## triclinic Zr3S (P1), Va(Zr)⁰ center (13-fold site), 32-atom cell, S-rich
r2SCAN+D3(BJ)-ATM results
ΔEf: 0.64 eV

## Al2Te5 (C2/m), Ge substituting for Al, 1 in 10
r2SCAN+D3(BJ) results
net μ_spin per cell: 1 Bohr magnetons
largest single-site spin moment (m_max): 0.152 Bohr magnetons